DFT results

compound & case & functional & remark & result \\
\hline
Mo(CH2CHCHCH2)(CH2CHCHCH)* → Mo(CH2CHCHCH2)* + CH2CHCHCH* on Mo(110) & - & r2SCAN+rVV10//rev-vdW-DF2 & this method puts whole depositions too far uphill & ΔrE for separately adsorbed species -0.17 eV \\
the reaction cyclo[C(CH2)CHCHCHCH]* + O* → cyclo[C(CH)CHCHCHCH]* + OH* on Ru(0001) & - & rev-vdW-DF2 & not checked against measurements & ΔrE for separately adsorbed species 0.89 eV \\
PH3* → PH2* + H* step on the Si-terminated IrSi(011) slab (axes b < a < c) & - & rev-vdW-DF2 & not checked against measurements & ΔrE for separately adsorbed species -0.60 eV \\
dried amorphous SiO2, with strained, exposed Si and 1.4 free OH per nm² & reaction SiH4 → SiH3* + H*, 1.45 nm² cell & ωB97M-V//r2SCAN+rVV10 with a CCSD(T) cluster correction & not checked against measurements; one patch of a glass that a learned potential made; the slab has a lower form & E(adsorbed products) − E(separated reactants) -1.50 eV \\
bare Cu(111) surface & reaction HfCp(NMe2)3 → Hf(C5H5)(NMe2)2* + NMe2* (HfCp(NMe2)3 = (cyclopentadienyl)tris(dimethylamido)hafnium) at a full inhibitor layer of 1,2,4-triazole (bound by triazole → C2H2N3* + ½ H2; 5.4 per nm²), 1.48 nm² periodic slab model & r2SCAN+rVV10 & not checked against measurements; the inhibitors move aside, over an unknown barrier & E(adsorbed products) − E(separated reactants) -0.97 eV \\
the reaction HI* → H* + I* on Co(0001) & - & optB88-vdW//rev-vdW-DF2 & not checked against measurements & ΔrE for separately adsorbed species -2.05 eV \\
reaction cyclo[C(CH3)(O)CHCHCHCH]* → (MeCp)* + O* on Rh(211) & - & optB88-vdW//rev-vdW-DF2 & not checked against measurements & ΔrE for separately adsorbed species -0.92 eV \\
(0001)-oriented GaN whose top Ga sites are 75% OH-covered and otherwise H2O-covered & etch step *Ga + *OH + HCl(g) → *Ga-Cl + H2O(g) (HCl turning OH into H2O), in-plane supercell area: 1.05 nm2 & RPBE//r2SCAN+rVV10 & not checked against measurements; the polar slab has an unscreened field; the surface is metastable, as it has a lower form & most favorable ΔEr among the sites examined, with reactants and products both at infinite separation -0.44 eV \\
the reaction Ni(dmap)* + H* → Ni* + Hdmap* on Si-terminated NiSi2(111) & Hdmap: 1-dimethylamino-2-propanol, dmap: 1-dimethylamino-2-propoxide & rev-vdW-DF2 & this method puts whole depositions too far uphill & ΔrE for separately adsorbed species 1.25 eV \\
W(110), with half a layer of O in threefold hollows (2×1) & reaction Hf(NMe2)4 → C8H23HfN4* + H* (by C-H scission, on the surface's metal atoms; Hf(NMe2)4 = tetrakis(dimethylamido)hafnium), 1.13 nm² cell & r2SCAN+rVV10 & not checked against measurements & E(adsorbed products) − E(separated reactants) -2.67 eV \\
the reaction Ti(N(CH3)2)2(Cp)* → Ti(N(CH3)2)(Cp)* + N(CH3)2* on Al-terminated Al3Ti(110) & - & optB88-vdW//rev-vdW-DF2 & this method puts whole depositions too far uphill & ΔrE for separately adsorbed species -0.42 eV \\
CH2CH(CH2)O(a) → CH2CH(CH)O(a) + H(a) on the Ir(211) facet & - & rev-vdW-DF2 & not checked against measurements & ΔrE for separately adsorbed species -0.42 eV \\